formula; space group; theory; calculated electronic band gap [eV]
VMn3; Pm-3m; GW (G0W0@PBE); 0.0
scheelite CaWO4; -; WC; 4.3